Calculated properties

| crystal | case | functional | remark | Fermi contact term of the ⁶⁹Ga nucleus [MHz] | smallest-magnitude ⁶⁹Ga A-tensor principal value [MHz] | gallium-69 principal hyperfine parameter A of intermediate magnitude [MHz] | principal ⁶⁹Ga hyperfine coupling constant of largest magnitude [MHz] |
|---|---|---|---|---|---|---|---|
| amorphous InGaZnO4 | Ga atom (neighbours O at 1.86, 1.92, 1.96 and 1.98 Å; nearest metal Zn at 2.71 Å; 1.91 Å from the defect) with the most spin in its sphere at an O vacancy (charge +1; the missing O was bonded to 1 In, 1 Ga and 2 Zn; nearest metals Zn at 1.6 Å, Ga at 1.9 Å, Zn at 2.3 Å, In at 3.0 Å and Ga at 3.2 Å) | HSE06 on r2SCAN geometries | not checked against measurements; a learned potential made the glass; the structure isn't a minimum in HSE06; this method's Ga and In couplings were 30 to 70% too small in two measured radicals; the isotropic part lacks core polarization; this form is never the stable one in HSE06 | 1195 | 1137 | 1139 | 1310 |
| amorphous Ga-Zn oxide (Ga:Zn = 1:1) | Ga atom (neighbours O at 1.79, 1.83 and 1.85 Å; H at 1.70 Å; nearest metal Ga at 3.00 Å; 1.7 Å from the defect) at an O vacancy holding one H (charge 0; as H on metal; the missing O was bonded to 2 Ga and 1 Zn; nearest metals Ga at 1.6 Å, Ga at 1.9 Å, Zn at 2.5 Å, Zn at 3.0 Å and Zn at 3.3 Å) | HSE06 on r2SCAN geometries | not checked against measurements; a learned potential made the glass; this method's Ga and In couplings were 30 to 70% too small in two measured radicals; the isotropic part lacks core polarization; this form is never the stable one in HSE06 | 198 | 179 | 179 | 236 |
| am-Ga2O3 | Ga atom (neighbours O at 1.87, 1.88, 1.91 and 2.05 Å; nearest metal Ga at 2.75 Å; 1.94 Å from the defect) at an O vacancy holding one H (charge 0; as H on metal; the missing O was bonded to 3 Ga; nearest metals Ga at 1.8 Å, Ga at 1.9 Å, Ga at 2.1 Å, Ga at 3.1 Å and Ga at 3.3 Å) | LAK on r2SCAN geometries | not checked against measurements; a learned potential made the glass; the isotropic part lacks core polarization; this form is never the stable one in HSE06 | 843 | 807 | 810 | 911 |
| amorphous multicomponent oxide with In, Ga and Zn cations in a mole ratio of 1:3:2 | Ga atom (neighbours O at 1.82, 1.82 and 1.86 Å; nearest metal Zn at 2.93 Å; 1.79 Å from the defect) at an O vacancy (charge +1; the missing O was bonded to 1 In and 2 Ga; nearest metals Ga at 1.8 Å, Ga at 1.9 Å, In at 2.7 Å, Zn at 3.4 Å and In at 3.5 Å) | DFT-r2SCAN | not checked against measurements; a learned potential made the glass; this method's Ga and In couplings were 30 to 70% too small in two measured radicals; the isotropic part lacks core polarization; this form is never the stable one in HSE06 | 815 | 765 | 769 | 909 |
| Ga-Zn-O in the amorphous phase (Ga:Zn at. ratio 5:1) | Ga atom (neighbours O at 1.86, 1.86, 1.87 and 1.95 Å; nearest metal Ga at 3.05 Å; 4.72 Å from the defect) at an O vacancy (charge +1; the missing O was bonded to 2 Ga and 1 Zn; nearest metals Ga at 1.8 Å, Ga at 2.1 Å, Zn at 2.4 Å, Ga at 2.8 Å and Ga at 3.2 Å) | LAK on r2SCAN geometries | not checked against measurements; a learned potential made the glass; the isotropic part lacks core polarization; this form is never the stable one in HSE06 | 192 | 187 | 188 | 200 |
| Ga-Zn-O in the amorphous phase (Ga:Zn at. ratio 2:1) | Ga atom (neighbours O at 1.82, 1.84, 1.86 and 1.90 Å; nearest metal Zn at 2.82 Å; 3.23 Å from the defect) at an O vacancy (charge +1; the missing O was bonded to 2 Ga and 1 Zn; nearest metals Zn at 1.6 Å, Ga at 1.7 Å, Ga at 2.7 Å, Ga at 3.2 Å and Ga at 3.5 Å) | LAK on r2SCAN geometries | not checked against measurements; a learned potential made the glass; the isotropic part lacks core polarization; this form is never the stable one in HSE06 | -31.9 | -30.8 | -31.6 | -33.2 |
| amorphous multicomponent oxide with In, Ga and Zn cations in a mole ratio of 1:4:1 | Ga atom (neighbours O at 1.83, 1.85, 1.86 and 1.86 Å; nearest metal Zn at 2.77 Å; 2.6 Å from the defect) at interstitial H (charge 0; as H on metal; nearest metals Zn at 1.7 Å, Ga at 2.1 Å, Ga at 2.6 Å, Ga at 2.7 Å and Ga at 3.1 Å) | DFT-r2SCAN | a learned potential made the glass; this method's Ga and In couplings were 30 to 70% too small in two measured radicals; the isotropic part lacks core polarization; this form is never the stable one in HSE06 | -22.8 | -21.9 | -22.6 | -23.7 |
| In-Ga-O in the amorphous phase (In:Ga at. ratio 1:5) | Ga atom (neighbours O at 1.81, 1.88, 1.90 and 1.91 Å; H at 2.17 Å; nearest metal Ga at 2.90 Å; 2.17 Å from the defect) at interstitial H (charge 0; as H on metal; nearest metals Ga at 2.1 Å, Ga at 2.2 Å, Ga at 2.9 Å, Ga at 2.9 Å and In at 3.1 Å) | HSE06 on r2SCAN geometries | a learned potential made the glass; the structure isn't a minimum in HSE06; this method's Ga and In couplings were 30 to 70% too small in two measured radicals; the isotropic part lacks core polarization; this form is never the stable one in HSE06 | -87.3 | -79.0 | -90.6 | -92.5 |